First-principles data

YScAu2Ge2 (P3m1), +0.8% biaxial strain in the (0001) plane by rev-vdW-DF2 => mean atomic volume 19.9 Å³/atom